{"formula": "La₅RuAg₂ intermetallic", "sg": "Pbam", "xc": "r2SCAN", "5d-projected local density of states at the Fermi level per eV per lanthanum atom": 1.05, "4f-projected local density of states at the Fermi level per eV per lanthanum atom": 0.096, "4d-projected local density of states at the Fermi level per eV per ruthenium atom": 0.21, "4d-projected local density of states at the Fermi level per eV per silver atom": 0.053}
{"formula": "BaSrAgGe (barium strontium silver germanide)", "sg": "F4̄3m", "xc": "r2SCAN", "reflectivity at 450 nm [%]": 61, "reflectivity at 550 nm [%]": 46, "reflectivity at 633 nm [%]": 42, "reflectivity at 650 nm [%]": 44}
{"formula": "NaZnC₂O₆", "sg": "R3̄", "xc": "r2SCAN", "E_form [eV per atom]": -1.51}
{"formula": "Zn₃P₂O₈", "sg": "P1̄", "xc": "r2SCAN shifted to the HSE06 gap", "E_onset (direct absorption, α = 1/μm) [eV]": 6.19, "calculated energy difference ΔE (absorption onset minus band gap) [eV]": 0.91, "E_onset (direct absorption, α = 10/μm) [eV]": 7.31, "direct absorption coefficient at 589 nm [per μm]": 0.00, "ideal solar cell efficiency for a 0.5 μm thick absorber with direct absorption only [%]": 0.0}
{"formula": "Ge₃O₄", "sg": "P4₂/mbc", "xc": "r2SCAN", "electron effective mass [m_0]": 0.39}
{"formula": "CuNbO₃ (copper niobium oxide)", "sg": "C2/m", "xc": "r2SCAN", "bulk modulus K [GPa]": 52}
{"formula": "MoSi2-type PdZr₂", "xc": "r2SCAN", "interband contribution to ε2 at 3 eV": 13, "interband contribution to ε2 at 5 eV": 10}
{"formula": "C8H8Cl2CoN2S2", "sg": "C2/c", "xc": "r2SCAN+rVV10", "E_form [eV per atom]": -0.21}